First-principles data

Q: What does HSE06 give for CaSn$_{3}$F$_{8}$ in No. 206?
A: The computed band gap is 4.67 eV.